* Mo<sub>2</sub>SSe<sub>2</sub>Te (P3m1), -2.25% uniaxial strain along [0001], other dimensions held: MACE-MPA-0+D3(BJ) (machine-learned potential) energy relative to the unstrained cell 2.041 meV/atom, uniaxial stress, positive in tension -1.510 GPa
* In<sub>2</sub>AsP (P-4m2), -1% uniaxial strain along [001]: PET-OMAD-S (machine-learned potential) (remark: without LO-TO splitting) top optical phonon 299 cm⁻¹
* LaAl<sub>3</sub>O<sub>6</sub> (R3): HSE06@PBE computed band gap 6.33 eV
* Pb5CdTe6 (C2/m): HSEsol computed band gap 1.01 eV
* 2H-Ag, started as hcp: DFT (PBEsol) bulk modulus 117 GPa [lab value: Ag (fcc, Fm-3m): bulk modulus = 100.7 GPa]
* matlockite-type SrFBr (P4/nmm): PET-OMAD-S (machine-learned potential) volume 21.2 Å³ per atom
* BiSb<sub>3</sub>Te<sub>6</sub> (R3m): PBE+D3(BJ) lattice constant a 4.302 Å, lattice constant c 59.91 Å, density 6.950 g/cm³, mean distance to the nearest neighbour 3.050 Å, shortest distance from Bi to its first shell of neighbours 3.060 Å, longest distance from Bi to its first shell of neighbours 3.233 Å
* MnPtAs (P4<sub>2</sub>/mmc): DFT (PBEsol) energy of formation -0.10 eV per atom